First-principles data

According to LDA (VWN)+SOC, Sc3Ir2Zn (P4/mmm) (on the lattice of Sc3Co2Zn) has a calculated band gap of 0.0 eV.

At the HSEsol level, dinickel boride (No. 140) (+1% uniaxial strain along [001]) shows a calculated band gap of 0.0 eV. Experimentally, unstrained Ni2B (I4/mcm) has a band gap of 0 eV (metallic, no gap).